First-principles data

| Formula | Case | Theory | Remark | Result |
|---|---|---|---|---|
| the reaction Co(Me-amd)2* → Co(CH3NC(CH3)NCH2)(Me-amd)* + H* on Co/Si-terminated CoSi(100) precovered with 3.8 I per nm² | 1.56 nm² cell, Me-amd: N,N'-dimethylacetamidinate | harmonic transition-state theory on RPBE//rev-vdW-DF2 | the barrier may be far too high, as the path may not begin at the reactant's lowest pose; the search may have missed a lower arrangement of the layer; any barrier to entering the layer is left out; may be too fast, as any rise to the separated fragments isn't counted | log10 of the reactive sticking probability at 300 °C, assuming no blocking by the layer -19.0 |
| AlI2–I bond-breaking step AlI3* → AlI2* + I* on Al-terminated Al3Ta(110) with 3.6 N(CH3)2 nm⁻² preadsorbed | periodic surface cell of 1.4 square nanometres | harmonic transition-state theory on RPBE//rev-vdW-DF2 | the layer rearranges into a higher form than its reference, and a lower one may exist; no saddle, and the path may rise further; may be too fast, as any rise to the separated fragments isn't counted | log10 of the reactive sticking probability at 300 °C, assuming no blocking by the layer -20.8 |
| the reaction SiHCl3* → SiCl3* + H* on Si-terminated MnP-type RhSi(011) (axes b < a < c) precovered with 10.1 F per nm² | 1.58 nm² cell | harmonic transition-state theory on optB88-vdW//rev-vdW-DF2 | the same calculation in rev-vdW-DF2 missed its lab check on clean surfaces' barriers; the layer has a lower arrangement that the search missed; the surface itself rearranges; counts from the reactant's rearranged layer; the top may be too high, as its layer is in a higher form than the reactant's; may include a further rebuilding of the surface; any barrier to entering the layer is left out; may be too fast, as any rise to the separated fragments isn't counted | log10 of the reactive sticking probability at 300 °C, assuming no blocking by the layer -6.2 |
| N2H4* → NH2NH* + H* on Ir(111) already carrying 2.9 × 10¹⁴ CH2CHCH2/cm² | periodic surface cell of 1.03 square nanometres | harmonic transition-state theory on RPBE//rev-vdW-DF2 | any barrier to entering the layer is left out | log10 of the reactive sticking probability at 300 °C, assuming no blocking by the layer -12.1 |
| adsorbed HCHO → adsorbed HCO + adsorbed H on Ru(0001) bearing 1.9 adsorbed chd per nm² | 1.59 nm² cell, chd: 1,3-cyclohexadiene | harmonic transition-state theory on rev-vdW-DF2 | this method missed its lab check on clean surfaces' barriers; any barrier to entering the layer is left out | log10 of the reactive sticking probability at 300 °C, assuming no blocking by the layer 0.0 |
| SiH3N(CH3)2* → N(CH3)2* + SiH3* on silicon-terminated tetragonal WSi2(112) with 9.6 preadsorbed CO/nm² | periodic surface cell of 1.24 square nanometres | harmonic transition-state theory on RPBE//rev-vdW-DF2 | the layer has a lower arrangement that the search missed; the surface itself rearranges; counts from the reactant's rearranged layer; the top may be too high, as its layer is in a higher form than the reactant's; the search may have missed a lower arrangement of the layer; may include a further rebuilding of the surface; the layer is metastable; may be too fast, as any rise to the separated fragments isn't counted | log10 of the reactive sticking probability at 300 °C, assuming no blocking by the layer -23.7 |
| reaction HI* → H* + I* on Rh(111) precovered with 1.9 (MeCp) per nm² | periodic surface cell of 1.57 square nanometres | harmonic transition-state theory on rev-vdW-DF2 | this method missed its lab check on clean surfaces' barriers; any barrier to entering the layer is left out; the saddle is mainly another motion than the bond's breaking | log10 of the reactive sticking probability at 300 °C, assuming no blocking by the layer 0.0 |
| MoO2Br2* → MoOBr2* + O* on Mo(321) already carrying 7.2 × 10¹⁴ CH3/cm² | periodic surface cell of 1.11 square nanometres | harmonic transition-state theory on r²SCAN+rVV10//rev-vdW-DF2 | the same calculation in rev-vdW-DF2 missed its lab check on clean surfaces' barriers; the barrier may be too high, as the path starts above the reactants' lowest state; the layer rearranges into a higher form than its reference, and a lower one may exist; the search may have missed a lower arrangement of the layer; may be too fast, as any rise to the separated fragments isn't counted | log10 of the reactive sticking probability at 300 °C, assuming no blocking by the layer 0.0 |
| the reaction Si2Cl6* → SiCl2SiCl3* + Cl* on Si-terminated CoSi2(111) precovered with 8.1 Cl per nm² | 1.12 nm² cell | harmonic transition-state theory on r²SCAN+rVV10//rev-vdW-DF2 | the same calculation in rev-vdW-DF2 missed its lab check on clean surfaces' barriers; the saddle has no imaginary mode on a rigid slab; the surface itself rearranges; the layer rearranges into a higher form than its reference, and a lower one may exist; the saddle is mainly another motion than the bond's breaking; may be too fast, as any rise to the separated fragments isn't counted | log10 of the reactive sticking probability at 300 °C, assuming no blocking by the layer -39.3 |
| the reaction SiH3N(CH3)2* → N(CH3)2* + SiH3* on Si-terminated NbSi2(10-12) precovered with 7.8 CH3 per nm² | 1.53 nm² cell | harmonic transition-state theory on optB88-vdW//rev-vdW-DF2 | the same calculation in rev-vdW-DF2 missed its lab check on clean surfaces' barriers; the saddle has no imaginary mode on a rigid slab; the surface itself rearranges; the layer rearranges into a higher form than its reference, and a lower one may exist; may include a further rebuilding of the surface; may be too fast, as any rise to the separated fragments isn't counted | log10 of the reactive sticking probability at 300 °C, assuming no blocking by the layer -17.2 |
| Al(C2H5)3* → Al(C2H5)2* + C2H5* step on a mixed Al/Sc-terminated Al3Sc(111) slab carrying 3.4 co-adsorbed N(CH3)2 per nm² | periodic surface cell of 1.16 square nanometres | harmonic transition-state theory on rev-vdW-DF2 | this method missed its lab check on clean surfaces' barriers; the layer rearranges into a higher form than its reference, and a lower one may exist; any barrier to entering the layer is left out; may be too fast, as any rise to the separated fragments isn't counted | log10 of the reactive sticking probability at 300 °C, assuming no blocking by the layer -10.5 |
| reaction Mo((CH3)3CN)2(N(CH3)2)2* → Mo((CH3)3CN)2(CH3NCH2)(N(CH3)2)* + H* on Si-terminated tetragonal MoSi2(112) precovered with 1.8 (CH3)3CN per nm² | periodic surface cell of 1.65 square nanometres | harmonic transition-state theory on r²SCAN+rVV10//rev-vdW-DF2 | the same calculation in rev-vdW-DF2 missed its lab check on clean surfaces' barriers; the barrier may be far too high, as the path may not begin at the reactant's lowest pose; the surface itself rearranges; only an estimate, as no saddle converged; may be too fast, as any rise to the separated fragments isn't counted | log10 of the reactive sticking probability at 300 °C, assuming no blocking by the layer -1.7 |
| the reaction AlCl3* → AlCl2* + Cl* on Al-terminated γ-TiAl(110) precovered with 6.6 I per nm² | 1.37 nm² cell | harmonic transition-state theory on r²SCAN+rVV10//rev-vdW-DF2 | the same calculation in rev-vdW-DF2 missed its lab check on clean surfaces' barriers; the barrier may be far too high, as the path may not begin at the reactant's lowest pose; the surface itself rearranges; may include a further rebuilding of the surface; any barrier to entering the layer is left out; the slab's lower magnetic state isn't used; may be too fast, as any rise to the separated fragments isn't counted | log10 of the reactive sticking probability at 300 °C, assuming no blocking by the layer -5.6 |
| the reaction Al(N(CH3)2)3* → Al(N(CH3)2)2* + N(CH3)2* on Al-terminated θ-CuAl2(001) precovered with 2.2 acac per nm² | 1.83 nm² cell, acac: acetylacetonate | harmonic transition-state theory on r²SCAN+rVV10//rev-vdW-DF2 | the same calculation in rev-vdW-DF2 missed its lab check on clean surfaces' barriers; the layer has a lower arrangement that the search missed; the surface itself rearranges; the layer rearranges into a higher form than its reference, and a lower one may exist; may be too fast, as any rise to the separated fragments isn't counted | log10 of the reactive sticking probability at 300 °C, assuming no blocking by the layer -7.8 |
| the reaction AlI3* → AlI2* + I* on Al-terminated Al3Ti(110) precovered with 15.0 F per nm² | 1.4 nm² cell | harmonic transition-state theory on rev-vdW-DF2 | this method missed its lab check on clean surfaces' barriers; the layer has a lower arrangement that the search missed; the surface itself rearranges; the layer rearranges into a higher form than its reference, and a lower one may exist; may include a further rebuilding of the surface; any barrier to entering the layer is left out; only an estimate, as no saddle converged; may be too fast, as any rise to the separated fragments isn't counted | log10 of the reactive sticking probability at 300 °C, assuming no blocking by the layer -7.1 |
| reaction AlH3(N(CH3)3)* → AlH2(N(CH3)3)* + H* on Al/Ir-terminated IrAl(110) precovered with 2.9 PF3 per nm² | periodic surface cell of 1.02 square nanometres | harmonic transition-state theory on RPBE//rev-vdW-DF2 | may be too fast, as any rise to the separated fragments isn't counted | log10 of the reactive sticking probability at 300 °C, assuming no blocking by the layer 0.0 |
| reaction Ni(CO)4* → Ni(CO)3* + CO* on Ni-terminated δ-Ni2Si(100) (axes b < a < c) precovered with 22.9 Ni per nm² | periodic surface cell of 1.05 square nanometres | harmonic transition-state theory on r²SCAN+rVV10//rev-vdW-DF2 | the same calculation in rev-vdW-DF2 missed its lab check on clean surfaces' barriers; may include the slab's own magnetism; may be too fast, as any rise to the separated fragments isn't counted | log10 of the reactive sticking probability at 300 °C 0.0 |
| H loss from adsorbed SiHCl3 to give SiCl3* and H* on the Ni/Si termination of NiSi(111) after preadsorption of 1.7 CH2CHCH2/nm² | periodic surface cell of 1.16 square nanometres | harmonic transition-state theory on optB88-vdW//rev-vdW-DF2 | the same calculation in rev-vdW-DF2 missed its lab check on clean surfaces' barriers; any barrier to entering the layer is left out; may be too fast, as any rise to the separated fragments isn't counted | log10 of the reactive sticking probability at 300 °C, assuming no blocking by the layer -1.5 |
| Si3H8* → SiH3SiHSiH3* + H* step on IrSi(011) with Si termination, axes b < a < c, and 8.9 Cl per nm² preadsorbed | periodic surface cell of 1.57 square nanometres | harmonic transition-state theory on RPBE//rev-vdW-DF2 | any barrier to entering the layer is left out | log10 of the reactive sticking probability at 300 °C, assuming no blocking by the layer -26.0 |
| the reaction SiH2I2* → SiHI2* + H* on Si-terminated C54-TiSi2(111) precovered with 4.4 CH3CH(CH3)O per nm² | 1.36 nm² cell | harmonic transition-state theory on rev-vdW-DF2 | this method missed its lab check on clean surfaces' barriers; the layer has a lower arrangement that the search missed; the surface itself rearranges; counts from the reactant's rearranged layer; the top may be too high, as its layer is in a higher form than the reactant's; the search may have missed a lower arrangement of the layer | log10 of the reactive sticking probability at 300 °C, assuming no blocking by the layer -20.5 |
| SiHI2–H bond-breaking step SiH2I2* → SiHI2* + H* on Si-terminated TaSi2(10-12) with 7.9 CH3 nm⁻² preadsorbed | periodic surface cell of 1.53 square nanometres | harmonic transition-state theory on RPBE//rev-vdW-DF2 | the layer has a lower arrangement that the search missed; the surface itself rearranges; the saddle is mainly another motion than the bond's breaking | log10 of the reactive sticking probability at 300 °C, assuming no blocking by the layer -19.4 |
| SiH4* → SiH3* + H* step on PtSi(011) with Si termination, axes b < a < c, and 10.1 F per nm² preadsorbed | periodic surface cell of 1.58 square nanometres | harmonic transition-state theory on rev-vdW-DF2 | this method missed its lab check on clean surfaces' barriers; the layer has a lower arrangement that the search missed; the surface itself rearranges; counts from the reactant's rearranged layer; the top may be too high, as its layer is in a higher form than the reactant's; may include a further rebuilding of the surface; the barrier may be too low, as DFT didn't follow the whole path | log10 of the reactive sticking probability at 300 °C, assuming no blocking by the layer -9.6 |